HfF$_4$(100) facet, ligand transfer F* + Ga(CH3)3 → CH3* + GaF(CH3)2, which hands CH3 to a top Hf atom (originally bonded to 6 F), 1.52 nm² cell by ωB97M-V//r2SCAN+rVV10 (remark: r2SCAN+rVV10 missed its lab check on barriers; a lower path may exist; a more strongly bound state lies off this path) -> overall barrier including desorption (largest rise from any state to a later one) 2.06 eV
the reaction SiH3Cl* → SiH3* + Cl* on Co/Si-terminated CoSi(100) precovered with 4.3 PF3 per nm², 1.17 nm² cell by optB88-vdW//rev-vdW-DF2 (remark: not checked against measurements; it may split as it lands) -> reaction energy with each species adsorbed separately -0.08 eV
the aqueous cleavage of the Cd-Te bond of Cd(OH)(H2O)2-TeH (a cluster model of CdTe) by acid hydrolysis with H3O⁺, 3 further explicit waters, etchant at 1 mol/L, hydrolysis by LC-ωPBE-D3(BJ)/SMD//B3LYP-D4 (remark: this method missed its lab check; the metal has fewer neighbors than in many solids, so may react far more easily than its film; the metal may hold too few waters; ωB97M-V's barriers on metals are below measured ones) -> largest free energy barrier at 25 °C measured from the reactants or any preceding minimum 49.3 kJ/mol, common logarithm of the transition-state theory (TST) rate per bond per second in 1 molar etchant at 25 °C 4.2
polar o-HfO$_2$ co-doped on the cation sublattice with Ca (6.25%) and Nb (12.5%), stress-free, one quasi-random Hf26Nb4Ca2O64 cell, single domain, axis 1 the long one and 3 along the polarization as counted from fluorite by DFT-PBEsol (remark: not checked against measurements; linear only in small strains) -> piezoelectric coefficient d$_{33}$ -1.4 pm/V, piezoelectric coefficient d$_{31}$ -3.7 pm/V, piezoelectric coefficient d$_{32}$ -2.1 pm/V, piezoelectric coefficient d$_{15}$ -1.8 pm/V, piezoelectric coefficient d$_{24}$ 13.6 pm/V, film piezoelectric modulus d33,f under substrate clamping, along c -3.22 pm/V
scission of a ring bond in cyclo[C(C)CHCHCHCH]*, yielding CHCHCHCHCC*, on Rh(100) by optB88-vdW//rev-vdW-DF2 (remark: not checked against measurements) -> reaction energy with each species adsorbed separately 0.10 eV
a-In-Ga-O (cation ratio In:Ga = 3:1), O atom (bonded to 4 In; 3.11 Å from the defect) at an O vacancy (charge 0; the missing O was bonded to 4 In; nearest metals In at 1.7 Å, In at 2.2 Å, In at 2.4 Å, In at 2.8 Å and In at 3.3 Å) by LAK on r2SCAN geometries (remark: such values missed their lab check; a learned potential made the glass; it may ionize in a larger cell) -> C_Q(¹⁷O) 3.50 MHz
amorphous In-Ga-Zn-O (In:Ga:Zn = 2:3:1), O atom (bonded to 3 In and 1 Ga at 1.98 to 2.47 Å), defect-free, quenched sample 3 by DFT (r2SCAN) (remark: such values missed their lab check; a learned potential made the glass) -> C_Q(¹⁷O) 2.90 MHz, EFG asymmetry parameter η 0.50
O diffusion into the Al-terminated NiAl(100) surface, the most weakly bound atom of an adsorbed layer of 10.6 O atoms/nm² (7 per cell), with the others left on the surface, from its most stable site on the surface to that up to 2.15 Å deep by rev-vdW-DF2 (remark: not checked against measurements; the layer reconstructs the surface, and other reconstructions may be lower; metastable, as a structure with a displaced host atom lies lower; a whole plane shifted sideways, so it may depend on the slab's size; the saddle leads to a state with a displaced host atom) -> overall barrier height excluding zero-point energy 1.49 eV
Mg,Ta co-doped antipolar orthorhombic Pbca ZrO$_2$ with 6.25% Mg and 12.5% Ta on the cation sites, stress-free, one quasi-random Zr26Ta4Mg2O64 cell by r2SCAN+rVV10 -> ECN(Ta) 6.6, mean bond distance of Ta to its bonded neighbours 2.045 Å, ECN(Zr) 6.8, mean bond distance of Zr to its bonded neighbours 2.143 Å, ECN(Mg) 6.5, mean bond distance of Mg to its bonded neighbours 2.170 Å
reaction MoH2Cp2* → MoHCp2* + H* on Mo(110) by harmonic transition-state theory on RPBE//rev-vdW-DF2 (remark: an adsorbate's ring lies on the surface, and has nearly left its metal; it probably has a faster way to split) -> lg(k$_{fwd}$/s⁻¹) at 200 °C 11.8, lg(k$_{fwd}$/s⁻¹) at 300 °C 12.0, lg(k$_{fwd}$/s⁻¹) at 400 °C 12.2, lg(k$_{rev}$/s⁻¹) at 300 °C, site-normalised, unit coverages 9.9
rutile GeO$_2$ (P4$_2$/mnm), Al$_{\mathrm{Ge}}$–Al$_{\mathrm{Ge}}$ pair, in its lowest form at each charge by hybrid DFT (HSE06) (remark: the supercell may bias an open shell's anisotropy; not checked against measurements) -> sensitivity of the defect formation energy to biaxial tensile strain in the (001) plane, charge state -1, electron chemical potential at the VBM -2 meV/%, slope of defect formation energy vs. tensile strain, uniaxial stress along [100], charge -1, Fermi level at the valence band edge -1 meV/%
Ge(111) surface with each topmost Ge atom bonded to one H atom, etch step (*Ge)GeHCl2 → *GeCl + GeHCl(g) (GeHCl leaving), 1.25 nm² cell by r2SCAN+rVV10 -> length of the newly formed Ge–Cl bond in the product 2.20 Å
(0001) surface of fluorinated α-Al$_2$O$_3$, 10.2 F atoms/nm², reaction Al* + 3 F* + CF3COOH(g) → Al vacancy + AlF2(CF3COO)(g) + HF(g) at a top Al atom (originally bonded to 3 F and 3 O), in a rebuilt form of the surface, 1.37 nm² cell by r2SCAN+rVV10 (remark: this method missed its lab check on which materials etch; the surface has many rebuilt forms, and lower ones may exist) -> net reaction energy per atom removed 4.56 eV
clean Si(001)-(2×1) apart from the reaction site, reaction SbH2* → SbH* + H* (decomposition of an adsorbed fragment; the group's H moves to a surface Si atom that is three or more bonds from its site, and its Sb atom bonds to a surface Si atom that is bonded to its site) at the two atoms of one dimer (Si-SbH2 and Si-H), 2.36 nm² cell by r2SCAN+rVV10 (remark: this method missed its lab check on barriers; a bare dimer is flat rather than buckled in some state; a spin crossing wasn't calculated; its electronic state is in doubt; the forward barrier counts from a state in which a bond has already changed) -> transition-state energy relative to an intermediate 0.70 eV, reverse barrier from an intermediate 0.70 eV
the reaction Ti(CH3)2Cp2* → Ti(CH2)(CH3)Cp2* + H* on Si/Ti-terminated Ti5Si3(0001) by harmonic transition-state theory on r2SCAN+rVV10//rev-vdW-DF2 (remark: the same calculation in rev-vdW-DF2 missed its lab check on barriers; run without spin, with rev-vdW-DF2's change with spin added; the program warned about an electronic state; only an estimate, as no saddle converged) -> lg(k$_{fwd}$/s⁻¹) at 200 °C 7.5, lg(k$_{fwd}$/s⁻¹) at 300 °C 8.5, lg(k$_{fwd}$/s⁻¹) at 400 °C 9.2, log10 of the reactive sticking probability at 300 °C 0.0
a-In-Zn-O (cation ratio In:Zn = 5:1), In atom (bonded to 6 O; 3.51 Å from the defect) at interstitial H (charge -1; as a hydroxyl; nearest metals Zn at 2.6 Å, In at 2.6 Å, In at 2.7 Å, In at 2.8 Å and In at 2.8 Å) by DFT (r2SCAN) (remark: not checked against measurements; a learned potential made the glass; it may ionize in a larger cell; metals trap two of the electrons, and in HSE06 such forms are almost never as stable as charge +1; includes a lasting rearrangement of the glass; without the cell's charged background, about 0.2 eV higher per unit of positive charge; with the core hole its sign may differ) -> In 1s binding energy shift without final-state effects, relative to the In average in the defect-free film -0.32 eV, initial-state chemical shift of the In 1s XPS binding energy from the same atom's defect-free value 0.01 eV
GaN, Fe$_{\mathrm{Ga}}$–V$_{\mathrm{N}}$ pair, net spin 4 μB at charge 0 and 3 μB at charge -1 by HSE06 + one-dimensional multiphonon theory (remark: a real capture probably passes through an excited state; other routes probably dominate; such values missed their lab check badly, and real capture can be far faster) -> direct multiphonon-emission cross section for conduction-band electron capture at room temperature, q = 0 4.1e-19 cm², direct multiphonon-emission cross section for conduction-band electron capture at 150 K, q = 0 4.5e-19 cm², direct multiphonon-emission cross section for conduction-band electron capture at 450 K, q = 0 3.7e-19 cm², nonradiative electron capture coefficient at room temperature, direct multiphonon emission, for a center initially in charge state 0 1.1e-11 cm³/s, E$_σ$ for electron capture near 300 K, initial charge state q = 0 -0.01 eV, hole trapping cross-section at room temperature, direct multiphonon mechanism, trap charge -1 before capture 3e-24 cm²
4H-polytype SiC(0001) with every topmost Si atom bearing one OH, ordered monolayer of the aminosilane C6H17NSi (O-H* + R-SiMe2(NMe2) → O-SiMe2R* + HNMe2, R = ethyl), 3.05 molecules per nm², 1 per cell by r2SCAN+rVV10 on rev-vdW-DF2 geometries (remark: this kind of calculation missed its lab check; on the hexagonally stacked one of this polytype's two terraces; such changes were mostly too negative; the uncoated slab has two close forms, which differ in work function) -> surface-dipole contribution to the work function change on coating (vacuum-level step, no band bending) -0.07 eV
*WI$_2$ → *WI + *I over W(110) by harmonic transition-state theory on rev-vdW-DF2 (remark: this method missed its lab check on barriers; a bond is so stretched that an adsorbate may be little more than its pieces; the barrier may be too low, as DFT didn't follow the whole path) -> lg(k$_{fwd}$/s⁻¹) at 200 °C 10.4, lg(k$_{fwd}$/s⁻¹) at 300 °C 10.9, lg(k$_{fwd}$/s⁻¹) at 400 °C 11.2
amorphous W$_4$N with one added Hf atom, relaxed from the largest voids, mean over sites by DFT (r2SCAN) (remark: a learned potential made the glass) -> electrons lost by Hf at the lowest-barrier hop's transition state (Bader analysis) 1.42 e, volume assigned to hafnium by Bader partitioning at the transition state of the lowest-activation-energy hop 13.3 Å3, magnetic moment of Hf at the easiest hop's saddle 0 μ_B, distance between Hf and the closest neighboring atom at the saddle point of the lowest-barrier jump 2.20 Å
Ni$_3$Al (Pm$\bar{3}$m), L12 structure, in tension along [110], other stresses relaxed by DFT-PBEsol -> min. phonon freq. (6.2% tensile strain, small-supercell q-points, excl. Γ acoustic modes, imaginary if < 0) 1.45 THz
interstitial O near the interface of Hf0.5Zr0.5O2/SiO2 on Si(001), 1.5 Å into the amorphous SiO2 from interface 2, the first interface of SiO2 with Hf0.5Zr0.5O2, bonded to 1 O + 1 Si at charge 0, bonded to 2 Si at charge -2, Fermi level at the VBM of Si, against O2 molecules by HISS (remark: one site in one model; not checked against measurements) -> defect formation energy in charge state 0 1.31 eV
bare Ru(0001), band of the bend of CH bonded to two C and Ru (mixed with the C-C stretch of CH bonded to two C and Ru; the 3rd highest in wavenumber of 7 such; one mode per cell) at the reacting site after the step C5H5* → C5H4* + H* (earlier: Cp is adsorbed alone), 1.0 nm² cell by r2SCAN+rVV10 (remark: such values missed their lab check in r2SCAN+rVV10; the product may have lower forms) -> harmonic frequency 1059 1/cm
the second intermediate in the aqueous cleavage of the Si-H bond of SiH(OH)2-H by F⁻, 3 further explicit waters, etchant at 1 mol/L, associative path; at this point: with the bond broken and a new group on the center by ωB97M-V/SMD//B3LYP-D4 -> net atomic charge of the silicon centre from intrinsic atomic orbitals 1.70 e, IAO charge on the leaving H -0.50 e, Wiberg bond index of the newly formed Si–F bond 0.58
H-covered Ge(001)-2×1, reaction BCl3(g) + H* → BCl2* + HCl(g) (exchange with a surface group; the two bonds swap partners) at a surface Sn atom next to Ge, 2.56 nm² cell by transition-state theory on r2SCAN+rVV10 (remark: not checked against measurements) -> log10 of the gas-surface reaction rate in s⁻¹ per free site at a reactant gas pressure of 1 Torr and 300 °C -7.1, log10 of the gas-surface reaction rate in s⁻¹ per free site at a reactant gas pressure of 1 Torr and 400 °C -5.7, log10 of the gas-surface reaction rate in s⁻¹ per free site at a reactant gas pressure of 1 Torr and 500 °C -4.6, log10[k(300 °C)/s⁻¹], starting from the adsorbed state 1.2, log10[k(400 °C)/s⁻¹], starting from the adsorbed state 3.0, log10[k(500 °C)/s⁻¹], starting from the adsorbed state 4.3
amorphous In-Ga-Zn-O (In:Ga:Zn = 1:3:2), Ga atom (bonded to 5 O; to 4 O without the defect; 2.81 Å from the defect) at an O vacancy (charge +2; the missing O was bonded to 1 In and 2 Ga; nearest metals In at 2.2 Å, Ga at 2.4 Å, Ga at 2.8 Å, Ga at 2.9 Å and Zn at 3.0 Å) by LAK on r2SCAN geometries (remark: such values missed their lab check; a learned potential made the glass; the sign means little, as η is near 1) -> ⁷¹Ga NMR quadrupolar coupling parameter C_Q 14.0 MHz
O_i near the a-HfO$_2$/a-Al$_2$O$_3$ interface, 4.9 Å into the amorphous Al2O3 from interface 1, bonded to 2 Al + 1 O at charge 0, bonded to 3 Al at charge -2 by HISS (remark: one site in one model; shallow levels aren't counted; the defect moves or rebonds away from this site; its depth differs with its charge) -> preferred charge state for a Fermi level at the valence band top of amorphous HfO$_2$ 0.00 e, defect charge state with the Fermi level at the conduction band edge of amorphous HfO$_2$ -2 e
thermal ALD of NiSi on Ni/Si-terminated NiSi(010) (axes b < a < c) from Ni(PF$_3$)$_4$, then Si$_2$H$_6$, doses: 10 Pa for 2 s then 100 Pa for 10 s, with 5 s purges by a mean-field microkinetic model on RPBE//rev-vdW-DF2 (worse than guessing on published processes) (remark: this model missed its lab check; may include a sideways shift of the top layer, which this method favours; no growth of NiSi; that may be false, as this functional puts deposition too far uphill) -> net Ni deposition per ALD cycle at 400 °C 0.00 atoms/nm², net Si deposition per ALD cycle at 400 °C 0.00 atoms/nm²
beta-Ga$_2$O$_3$, point defect Rh$_{\mathrm{Ga}}$, octahedral Ga site, neutral, 1e20 defects/cm³ by HSE06 (partly with r2SCAN force constants) + T-matrix and Boltzmann transport (remark: the same calculation in r2SCAN missed its lab check; the longest shear waves are probably too slow) -> mean phonon-defect scattering rate τ⁻¹ at a frequency of 1 THz 0.11 ns⁻¹
monoclinic HfO$_2$, point defect Pd$_{\mathrm{Hf}}$, charge +2, spin 1, about C1 symmetry, nucleus: O with 1 Pd at 2.10 Å and 3 Hf at 2.20 to 2.46 Å, 3.14 Å from the atom with the most spin by hybrid DFT (HSE06) -> ¹⁷O A-tensor eigenvalue of smallest magnitude -1.49 MHz, intermediate-magnitude principal value of the ¹⁷O hyperfine tensor -2.32 MHz, largest-magnitude principal value of the ¹⁷O hyperfine tensor -16.0 MHz, core-polarization contribution to the ¹⁷O isotropic hyperfine coupling constant 4.04 MHz
*AlH$_3$ → *AlH$_2$ + *H over Pt(111) by harmonic transition-state theory on RPBE//rev-vdW-DF2 (remark: a bond is so stretched that an adsorbate may be little more than its pieces) -> lg(k$_{rev}$/s⁻¹) at 300 °C, site-normalised, unit coverages 9.8
OH-terminated α-cristobalite SiO$_2$(101) with 4.9 single Si-OH groups per nm², gain peak (mostly the O-H stretch of OH bonded to Si) in the infrared difference spectrum (after less before, reacting groups only, field normal to the surface, 20 cm-1 line width) of the step O-H* + MoCl5 → O-MoCl4* + HCl, 1.6 nm² cell by r2SCAN+rVV10 (remark: not checked against measurements; the product may have lower forms) -> increase in infrared intensity per cell (equivalent single line of the same height) 8.0 km/mol